DFT results

An O atom (bonded to 1 In, 1 Ga and 1 Zn; 2.96 Å from the defect) at an O vacancy holding one H (charge -1; as H on metal; the missing O was bonded to 2 Ga and 1 Zn; nearest metals Zn at 1.5 Å, Ga at 1.7 Å, Ga at 2.1 Å, In at 3.3 Å and In at 3.8 Å) in low-density a-InGaZnO₄ (ρ = 5.24 g/cm³) was studied in r2SCAN (remark: not checked against measurements; a learned potential made the glass; metals trap two of the electrons, and in HSE06 such forms are almost never as stable as charge +1; without the cell's charged background, about 0.2 eV higher per unit of positive charge; with the core hole its sign may differ), where its initial-state O 1s binding-energy shift (relative to its element's mean in the defect-free film) equals -0.09 eV and its initial-state O 1s binding-energy shift (relative to the same atom without the defect) equals 0.08 eV.

An O atom (bonded to 4 In; 3.13 Å from the defect) at an O vacancy holding one H (charge +1; as H on metal; the missing O was bonded to 4 In; nearest metals In at 2.2 Å, In at 2.2 Å, In at 2.3 Å, In at 2.3 Å and In at 3.4 Å) in a-In–Ga–Zn–O with cation ratio In:Ga:Zn = 10:1:1 was studied in r2SCAN (remark: not checked against measurements; a learned potential made the glass; without the cell's charged background, about 0.2 eV higher per unit of positive charge; with the core hole its sign may differ), where its initial-state O 1s binding-energy shift (relative to its element's mean in the defect-free film) equals 0.50 eV and its initial-state O 1s binding-energy shift (relative to the same atom without the defect) equals 0.11 eV.